Crystal  Space group  Case  Theory  Result
monoclinic Dy₂O₃  C2/m, no. 12  chlorine interstitial  the study of a defect (r2SCAN, against HSE06's band edges, with one trapped carrier's self-interaction removed)  ΔHf of the defect at EF = E_VBM + Eg/2 in its most favorable growth limit 2.96 eV; interstitial E_f at EF = Eg/2 (elemental chemical potential) 1.64 eV
orthorhombic MgCaSrP₂  Cmc2₁, no. 36  nitrogen interstitial  the study of a defect (r2SCAN+rVV10, against HSE06's band edges, with one trapped carrier's self-interaction removed)  ΔHf of the defect at EF = E_VBM + Eg/2 in its most favorable growth limit 1.75 eV; interstitial E_f at EF = Eg/2 (elemental chemical potential) 0.44 eV
rhombohedral Cd₅SeS₄  R3m, no. 160  arsenic replacing selenium  the study of a defect (r2SCAN+rVV10, against HSE06's band edges, with one trapped carrier's self-interaction removed)  ΔHf of the defect at EF = E_VBM + Eg/2 in its most favorable growth limit 0.95 eV
Sm2MgPdO6  P21/c  Tm on Pd's site  the study of a defect (r2SCAN, against HSE06's band edges, with one trapped carrier's self-interaction removed)  ΔHf of the defect at EF = E_VBM + Eg/2 in its most favorable growth limit 1.47 eV
orthorhombic Zn₄CdTe₄Se  Imm2, no. 44  arsenic replacing selenium  the study of a defect (r2SCAN+rVV10, against HSE06's band edges, with one trapped carrier's self-interaction removed)  ΔHf of the defect at EF = E_VBM + Eg/2 in its most favorable growth limit 0.06 eV; ΔHf of the defect at EF = E_VBM + Eg/2 on its energetically preferred site, in its most favorable growth limit 0.06 eV
zinc-blende InAs  F-43m, no. 216  chromium replacing indium  the study of a defect (r2SCAN+rVV10, against HSE06's band edges)  ΔHf of the defect at EF = E_VBM + Eg/2 in its most favorable growth limit 1.38 eV
triclinic GaZn₃AgS₅  P1, no. 1  phosphorus replacing sulfur  the study of a defect (r2SCAN, against HSE06's band edges, with one trapped carrier's self-interaction removed)  ΔHf of the defect at EF = E_VBM + Eg/2 in its most favorable growth limit 0.77 eV
cubic PdSi₆₄  P-43m, no. 215  silver interstitial  the study of a defect (r2SCAN, against HSE06's band edges)  ΔHf of the defect at EF = E_VBM + Eg/2 in its most favorable growth limit 2.16 eV; interstitial E_f at EF = Eg/2 (elemental chemical potential) 2.16 eV
rhombohedral PN₅S₃F₂  R3m, no. 160  lithium interstitial  the study of a defect (r2SCAN+rVV10, against HSE06's band edges)  ΔHf of the defect at EF = E_VBM + Eg/2 in its most favorable growth limit 0.79 eV; interstitial E_f at EF = Eg/2 (elemental chemical potential) -2.30 eV
tetragonal Al₂MgGeN₄  I-42m, no. 121  nickel interstitial  the study of a defect (r2SCAN, against HSE06's band edges)  ΔHf of the defect at EF = E_VBM + Eg/2 in its most favorable growth limit 4.77 eV; interstitial E_f at EF = Eg/2 (elemental chemical potential) 4.27 eV
triclinic C₅H₄O₂N₄  P-1, no. 2  iron replacing nitrogen  the study of a defect (r2SCAN+rVV10, against HSE06's band edges)  ΔHf of the defect at EF = E_VBM + Eg/2 in its most favorable growth limit 1.60 eV
monoclinic Ru₂SeS₃  P2₁, no. 4  calcium replacing ruthenium  the study of a defect (r2SCAN, against HSE06's band edges)  ΔHf of the defect at EF = E_VBM + Eg/2 in its most favorable growth limit 2.98 eV; ΔHf of the defect at EF = E_VBM + Eg/2 on its energetically preferred site, in its most favorable growth limit 2.98 eV
Cd2Ge2AsP3  C2  interstitial F  the study of a defect (r2SCAN, against HSE06's band edges)  ΔHf of the defect at EF = E_VBM + Eg/2 in its most favorable growth limit 1.43 eV; interstitial E_f at EF = Eg/2 (elemental chemical potential) -2.11 eV
realgar (As4S4)  P21/c  Ta on S's site  the study of a defect (r2SCAN+rVV10, against HSE06's band edges)  ΔHf of the defect at EF = E_VBM + Eg/2 in its most favorable growth limit 3.76 eV
monoclinic Ga₂SrO₄  P2₁/c, no. 14  nickel replacing gallium  the study of a defect (r2SCAN, against HSE06's band edges)  ΔHf of the defect at EF = E_VBM + Eg/2 in its most favorable growth limit 0.79 eV
monoclinic Ta₃O₆N  Cm, no. 8  ruthenium replacing tantalum  the study of a defect (r2SCAN, against HSE06's band edges)  ΔHf of the defect at EF = E_VBM + Eg/2 in its most favorable growth limit 5.13 eV